Computed values

Si3H8 adsorbed on Si-terminated C54-TiSi2(111) precovered with 10.3 CH3 per nm², 1.36 nm² cell
functional: RPBE//rev-vdW-DF2
remark: the same calculation in rev-vdW-DF2 missed its lab check on clean surfaces; the surface itself rearranges; it may split as it lands; the layer has a lower arrangement that the search missed; may include a further rebuilding of the surface
adsorption energy E_ads (negative = bound): 0.25 eV

N2O adsorbed on Ru(0001) precovered with p-cymene at 0.6 molecules per nm², 1.59 nm² cell, cymene: p-cymene
functional: rev-vdW-DF2
remark: this method missed its lab check on clean surfaces
adsorption energy E_ads (negative = bound): -1.33 eV

SiMe4 adsorbed on GaN(0001), with NH2 on three in four of the top Ga atoms and NH3 on the rest, 0.95 intact molecules per nm²
functional: RPBE-D3//r2SCAN+rVV10
remark: not checked against measurements; the slab has an unscreened polarization field
adsorption energy (negative if bound): -0.37 eV

InMe3 adsorbed on chlorinated α-Al2O3(0001), with 5.1 terminal Cl and 5.1 bridging OH per nm², 0.73 intact molecules per nm²
functional: rev-vdW-DF2//r2SCAN+rVV10
remark: not checked against measurements; at best metastable, as a reacted form is lower in r2SCAN+rVV10
adsorption energy (negative if bound): -0.41 eV

CH3OH on Mo(110) with 6.2 preadsorbed I atoms per nm², in-plane cell area 1.12 nm²
functional: optB88-vdW//rev-vdW-DF2
remark: the same calculation in rev-vdW-DF2 missed its lab check on clean surfaces
adsorption energy E_ads (negative = bound): -0.58 eV
adsorption energy difference from the bare surface (positive if weaker): 0.29 eV

C2H6 on the hydroxylated (111) surface of cubic bixbyite In2O3, 3.4 bridging OH nm⁻², 0.56 intact molecules per nm²
functional: ωB97M-V//r2SCAN+rVV10
remark: not checked against measurements
adsorption energy (negative if bound): -0.40 eV

Rh(acac)(CO)2 adsorbed on Rh(211) precovered with 7.3 CO per nm², 1.78 nm² cell, acac: acetylacetonate
functional: rev-vdW-DF2
remark: this method missed its lab check on clean surfaces
adsorption energy E_ads (negative = bound): -2.35 eV

SiH4 adsorbed on (112)-oriented, Si-terminated tetragonal MoSi2 after prior adsorption of 6.5 I atoms/nm², in-plane cell area 1.24 nm²
functional: rev-vdW-DF2
remark: this method missed its lab check on clean surfaces; the surface itself rearranges; the layer has a lower arrangement that the search missed
adsorption energy E_ads (negative = bound): -0.29 eV
adsorption energy difference from the bare surface (positive if weaker): -0.06 eV

Ni(iPr-amd)2 adsorbed on Al/Ni-terminated NiAl(110) precovered with 1.8 CH3CH(CH2)CH3 per nm², 1.64 nm² cell, iPr-amd: N,N'-diisopropylacetamidinate
functional: optB88-vdW//rev-vdW-DF2
remark: the same calculation in rev-vdW-DF2 missed its lab check on clean surfaces
adsorption energy E_ads (negative = bound): -2.28 eV
adsorption energy difference from the bare surface (positive if weaker): 0.09 eV

Co(EtCp)2 adsorbed on Si-terminated CoSi2(111) precovered with 16.1 Si per nm², in-plane cell area 1.49 nm²
functional: rev-vdW-DF2
remark: this method missed its lab check on clean surfaces
adsorption energy E_ads (negative = bound): -1.75 eV

CO on clean diamond(100) with an (2×1) reconstruction of unbuckled dimers, 0.99 intact molecules per nm²
functional: RPBE-D3//r2SCAN+rVV10
remark: the same calculation in r2SCAN+rVV10 missed its lab check
adsorption energy (negative if bound): -1.25 eV

Al(CH3CH(CH2)CH3)2Cl adsorbed on Al/Cu-terminated θ-CuAl2(101)
functional: rev-vdW-DF2
remark: this method missed its lab check
adsorption energy E_ads (negative = bound): -1.54 eV
formation energy w.r.t. Al(s) + CH4(g) + HCl(g) + H2(g): 2.46 eV

SiH2(NEt2)2 adsorbed on fluorinated rutile TiO2(110), with 5.2 terminal F and 5.2 bridging F per nm², 0.65 intact molecules per nm²
functional: rev-vdW-DF2//r2SCAN+rVV10
remark: not checked against measurements; the gap nearly closes, so it's sensitive to the cell and method; depends on the slab's thickness; the surface is metastable, as it has a lower form; at best metastable, as a reacted form is lower in r2SCAN+rVV10
adsorption energy (negative if bound): -1.26 eV

Si3H8 on the Si-terminated (112) surface of tetragonal WSi2 bearing 9.6 CO species per nm², in-plane cell area 1.24 nm²
functional: rev-vdW-DF2
remark: this method missed its lab check on clean surfaces; the surface itself rearranges; the layer rearranges into a lower form than its reference; the layer has a lower arrangement that the search missed; the search may have missed a lower arrangement of the layer; may include a further rebuilding of the surface; the layer is metastable
adsorption energy E_ads (negative = bound): -0.40 eV
adsorption energy difference from the bare surface (positive if weaker): 0.15 eV

SiHCl3 adsorbed at Ni/Si-terminated NiSi(111) with 1.9 nm⁻² of pre-adsorbed Me-amd, 1.54 nm² cell, Me-amd: N,N'-dimethylacetamidinate
functional: RPBE//rev-vdW-DF2
remark: the same calculation in rev-vdW-DF2 missed its lab check on clean surfaces
adsorption energy E_ads (negative = bound): 0.31 eV

CoCp2 adsorbed on bare TiN(111), ending in Ti, 1.08 intact molecules per nm²
functional: r2SCAN+rVV10
remark: this method missed its lab check; partly dissociated, with a bond stretched by over 18%; may include a change of the slab's magnetic state; the slab's magnetism is unchecked; the slab's magnetism is probably much exaggerated
adsorption energy (negative if bound): -6.13 eV